{"formula": "monoclinic ZnAlF5", "sg": "C2/c", "xc": "DFT (r2SCAN)", "electron DOS effective mass [m0]": 0.57, "conduction-band effective DOS at room temperature [cm^-3]": 1.1e+19, "ΔE to next CB [eV]": 2.72, "effective hole mass [m0]": 13, "m*_DOS,h [m0]": 18, "effective DOS Nv (T = 300 K) [cm^-3]": 1.9e+21}
{"formula": "triclinic C14H16N2O6Zn", "sg": "P-1", "xc": "r2SCAN+rVV10", "electron DOS effective mass [m0]": 2.1, "conduction-band effective DOS at room temperature [cm^-3]": 7.8e+19, "ΔE to next CB [eV]": 0.07, "effective hole mass [m0]": 34, "m*_DOS,h [m0]": 13, "effective DOS Nv (T = 300 K) [cm^-3]": 1.2e+21}
{"formula": "MoO3", "sg": "P4/nmm", "xc": "DFT (r2SCAN)", "electron DOS effective mass [m0]": 1.2, "conduction-band effective DOS at room temperature [cm^-3]": 3.4e+19, "ΔE to next CB [eV]": 1.53, "effective hole mass [m0]": 1.5, "m*_DOS,h [m0]": 4.6, "effective DOS Nv (T = 300 K) [cm^-3]": 2.5e+20}
{"formula": "langbeinite-type K2Mn2(SO4)3", "xc": "r2SCAN+U", "electron DOS effective mass [m0]": 0.54, "conduction-band effective DOS at room temperature [cm^-3]": 1e+19, "CB1–CB2 separation within the CBM spin channel [eV]": 0.29, "effective hole mass [m0]": 39, "m*_DOS,h [m0]": 15, "effective DOS Nv (T = 300 K) [cm^-3]": 1.5e+21}
{"formula": "monoclinic Ba3Cu2PuO9", "sg": "C2/m", "xc": "DFT (r2SCAN)", "electron DOS effective mass [m0]": 2.8, "conduction-band effective DOS at room temperature [cm^-3]": 1.1e+20, "CB1–CB2 separation within the CBM spin channel [eV]": 0.10, "effective hole mass [m0]": 1.9, "m*_DOS,h [m0]": 3.5, "effective DOS Nv (T = 300 K) [cm^-3]": 1.7e+20}
{"formula": "monoclinic Th2CCl3", "sg": "C2/m", "xc": "r2SCAN+rVV10", "electron DOS effective mass [m0]": 5.4, "conduction-band effective DOS at room temperature [cm^-3]": 3.1e+20, "ΔE to next CB [eV]": 0.06, "effective hole mass [m0]": 2.4, "m*_DOS,h [m0]": 7.2, "effective DOS Nv (T = 300 K) [cm^-3]": 4.9e+20}
{"formula": "trigonal K3Pb2PaO6", "sg": "P-3m1", "xc": "DFT (r2SCAN)", "electron DOS effective mass [m0]": 4.4, "conduction-band effective DOS at room temperature [cm^-3]": 2.3e+20, "ΔE to next CB [eV]": 0.41, "effective hole mass [m0]": 1.9, "m*_DOS,h [m0]": 6.5, "effective DOS Nv (T = 300 K) [cm^-3]": 4.1e+20}
{"formula": "Na2MnGeO4", "sg": "Pc", "xc": "r2SCAN+U", "electron DOS effective mass [m0]": 0.41, "conduction-band effective DOS at room temperature [cm^-3]": 6.6e+18, "CB1–CB2 separation within the CBM spin channel [eV]": 2.63, "effective hole mass [m0]": 27, "m*_DOS,h [m0]": 18, "effective DOS Nv (T = 300 K) [cm^-3]": 1.9e+21}
{"formula": "monoclinic C6H7Br2NO", "sg": "P21/c", "xc": "r2SCAN+rVV10", "electron DOS effective mass [m0]": 4.9, "conduction-band effective DOS at room temperature [cm^-3]": 2.7e+20, "ΔE to next CB [eV]": 0.03, "effective hole mass [m0]": 5.6, "m*_DOS,h [m0]": 4.7, "effective DOS Nv (T = 300 K) [cm^-3]": 2.6e+20}
{"formula": "monoclinic Ca3Th2HfP6", "sg": "C2/m", "xc": "DFT (r2SCAN)", "electron DOS effective mass [m0]": 0.61, "conduction-band effective DOS at room temperature [cm^-3]": 1.2e+19, "ΔE to next CB [eV]": 0.61, "effective hole mass [m0]": 0.47, "m*_DOS,h [m0]": 0.72, "effective DOS Nv (T = 300 K) [cm^-3]": 1.5e+19}
{"formula": "C10H16Cl2N4O8", "sg": "P-1", "xc": "r2SCAN+rVV10", "electron DOS effective mass [m0]": 16, "conduction-band effective DOS at room temperature [cm^-3]": 1.5e+21, "ΔE to next CB [eV]": 0.00, "effective hole mass [m0]": 8.0, "m*_DOS,h [m0]": 7.3, "effective DOS Nv (T = 300 K) [cm^-3]": 5e+20}
{"formula": "orthorhombic SrYCuSeS2", "sg": "Cmcm", "xc": "DFT (r2SCAN)", "electron DOS effective mass [m0]": 0.85, "conduction-band effective DOS at room temperature [cm^-3]": 2e+19, "ΔE to next CB [eV]": 0.39, "effective hole mass [m0]": 1.0, "m*_DOS,h [m0]": 1.4, "effective DOS Nv (T = 300 K) [cm^-3]": 4.2e+19}